r2SCAN run on monoclinic Sn₂Be₂As₃P (C2, #5), neutral tin vacancy, Sn-rich (remark: ends as As on Sn's site beside a vacancy of As) finished: change of net moment = 0.0 μB
r2SCAN run on Cr3Si-type NiV₃, dilute limit of Rh doping (remark: it replaces Ni) finished: heat of solution at saturation = 0.14 eV, change of volume = 3.7 Å³ per solute atom